DFT results

| Crystal | Space group | Case | Functional | Remark | Result |
|---|---|---|---|---|---|
| TaCd3 | Pm-3m | -1% biaxial strain in the (001) plane | SCAN | - | D(E) averaged from about 0.2 eV below to about 0.2 eV above EF 0.340 states/eV per atom; average Fermi velocity 5.707 10⁵ m/s |
| Ta4WN5 | P-6m2, no. 187 | uniaxially strained by +1% along [0001] | PBEsol | - | D(E) averaged from about 0.2 eV below to about 0.2 eV above EF 0.250 states/eV per atom; E_strain 2.296 meV/atom; uniaxial stress σ (positive in tension) 6.595 GPa |
| Ba2ZrTe4 | I4/mmm, no. 139 | (001) biaxial strain, ε = -2.4% | PBE | doubtful | D(E) averaged from about 0.2 eV below to about 0.2 eV above EF 0.084 states/eV per atom |
| famatinite Cu3SbS4 | I-42m | +3% biaxial strain in the (100) plane, other dimensions held | PBEsol | - | D(E) averaged from about 0.2 eV below to about 0.2 eV above EF 0.320 states/eV per atom; E_strain 16.60 meV/atom; half-trace of the in-plane stress tensor (compression negative) 4.515 GPa |
| EuZnAlP2 | P21/m, no. 11 | uniaxially strained by +2.25% along [010] | PBE | doubtful | D(E) averaged from about 0.2 eV below to about 0.2 eV above EF 0.302 states/eV per atom; spin polarisation of the electronic states near the Fermi level 19.18 %; E_strain 2.166 meV/atom |
| MgCu2-type LuAl2 | - | - | revTPSS | - | D(E) averaged from about 0.2 eV below to about 0.2 eV above EF 0.618 states/eV per atom |
| La2IrSn4 | Amm2, no. 38 | (010) biaxial strain, ε = +3% | PBEsol | - | D(E) averaged from about 0.2 eV below to about 0.2 eV above EF 0.534 states/eV per atom; E_strain 16.22 meV/atom; half-trace of the in-plane stress tensor (compression negative) 3.368 GPa |
| LuYZrTa | Pmm2 | at 8 GPa | PW91 | - | D(E) averaged from about 0.2 eV below to about 0.2 eV above EF 0.923 states/eV per atom; average Fermi velocity 2.738 10⁵ m/s |